Ir1 P1 Zr1 [P-62m, No. 189] by HSE06 => calculated band gap 0.00 eV
Fe1 Rh2 Sc1 [P4/mmm, No. 123] by r2SCAN => absorptive part ε2 of the interband dielectric function averaged from 800 to 2500 nm 37
Ag2 Ga3 In1 [R-3m, No. 166] by r2SCAN => average Bader charge of Ag -0.13 e, average Bader charge of In 0.24 e, average Bader charge of Ga 0.00 e
CrTaO4 (chromium tantalate) [C2/m, No. 12] by r²SCAN+U => largest spin magnetic moment in an atom-centered sphere 2.38 μ_B
N11 Si6 Y3 [P4bm, No. 100] by r²SCAN shifted to the HSE06 gap => n∞ 2.14, high-frequency relative permittivity 4.56, RI at 589 nm 2.19, double refraction at long wavelengths 0.040, birefringence value (Δn) at λ = 589 nm 0.043, Abbe number 32
As1 Pd2 [Cmc21, No. 36] by r2SCAN => palladium 4d density of states at the Fermi energy per eV per palladium atom 0.20, arsenic 4s density of states at the Fermi energy per eV per arsenic atom 0.055, arsenic 4p density of states at the Fermi energy per eV per arsenic atom 0.32
Ru1 Sc1 Zr2 [Imm2, No. 44] by r2SCAN => σ_abs/V for a small spherical nanoparticle in water at λ = 400–700 nm 13 μm²/μm³, σ_abs/V for a small spherical nanoparticle in water at λ = 700–1350 nm 4.7 μm²/μm³
CsSnS3 [P-1] by r²SCAN+rVV10 => cesium electric field gradient (Vzz) 5.47 ×10²¹ V/m², asymmetry parameter η of the Cs EFG tensor 0.24, modulus of the cesium nuclear quadrupole coupling e²Qq/h 0.454 MHz, highest nuclear quadrupole resonance frequency of cesium 0.097 MHz, tin electric field gradient (Vzz) -6.22 ×10²¹ V/m², asymmetry parameter η of the Sn EFG tensor 0.12